Computed values

Task: estimate the optB88-vdW result for a Pb-on-Ti substitution (PbTi) in ordered Zr0.5Ti0.5TaN2 (space group Pmm2, no. 25) (substitution level 1/4) (remark: doubtful: it includes the strain energy of another functional's geometry).
Answer: substitution energy 7.5 eV

Q: What does r2SCAN+rVV10 give for a Cl-on-Se substitution (ClSe) in chalcopyrite CuBSe2 (substitution level 1/16)?
A: The substitution energy is 0.8 eV.

Task: estimate the PET-OMat-S (machine-learned potential) result for a vanadium-on-Ti substitution in ordered Hf0.5Ti0.5Mn2 (space group F-43m, no. 216) (substitution level 1/4).
Answer: substitution energy 0.7 eV

Q: What does PBEsol give for a Sr-on-Ba substitution (SrBa) in TaBiBa2O6 (space group C2/m, no. 12) (substitution level 1/8)?
A: The substitution energy is 0.1 eV.